Simulation summary

BaMgOPo (P63mc) by HISS+SOC -> computed band gap 2.05 eV
tetragonal AlF5K2 (#123) by GGA-PBEsol -> formation energy from the elements -3.26 eV per atom
monoclinic PdS4Se2Ta2 (#12) by r²SCAN -> computed band gap 0.00 eV
orthorhombic AuSn2 (#58), +1.5% equibiaxial strain in (010) by r²SCAN -> lowest zone-center optical phonon frequency (negative if imaginary) 47.41 1/cm
rhombohedral AsGa5InNP4 (#146) by MACE-MPA-0+D3(BJ) (machine-learned potential) -> atomic volume 19.7 Å^3/atom
triclinic Ga2SSeTe2Zn (#1) by r²SCAN -> atomic volume 26.7 Å^3/atom
Zn2HfSnO6 (P21/c) by HSE -> computed band gap 4.24 eV
orthorhombic InLiO6Si2 (#21) by SCAN -> computed band gap 3.98 eV
PbTi2SnO6 (Amm2), +1.2% biaxial strain in the (001) plane by GGA-PBEsol (remark: doubtful) -> total (electronic + ionic) dielectric constant 48.3
B2 InPd, (111)-plane biaxial strain: +2%, cell clamped out of plane by GGA-PBEsol -> electronic density of states near the Fermi level (within about 0.2 eV) 0.377 states/eV per atom, ⟨vF⟩ 9.394 10⁵ m/s, E(ε) − E(0) 11.91 meV atom⁻¹, mean in-plane stress σ∥ (positive = tensile) 5.315 GPa
cubic Cr2V (#227) by MS2 -> atomic volume 12.3 Å^3/atom
rhombohedral NiO3Y (#167), at the lattice parameters of LaNiO3 by HSE -> computed band gap 0.00 eV
monoclinic LaO3Sc (#11) by r²SCAN -> Voigt–Reuss–Hill shear modulus 47.63 GPa, Young's modulus (Voigt–Reuss–Hill average) 123.5 GPa, ν_VRH 0.297, polycrystalline longitudinal sound velocity 5.837 km s⁻¹, aggregate shear-wave velocity VS 3.137 km s⁻¹
hexagonal Mg5Pd (#189) by BEEF-vdW -> electronic density of states near the Fermi level (within about 0.2 eV) 0.373 states/eV per atom
CsKCdO2 (C2/m) by GGA-PBEsol -> electron effective mass 0.30 m₀
zincblende SZn (#216), [110]–[001] shear strain: +3% by GGA-PBEsol -> lowest zone-center optical phonon frequency (negative if imaginary) 276.7 1/cm, κl,avg (300 K) 39.18 W/mK, orientation-averaged phonon thermal conductivity at 300 K for isotopically pure material 44.95 W/mK; vs measured: unstrained SZn (F-43m): thermal conductivity 27 W/(m K) (m-SZn grade)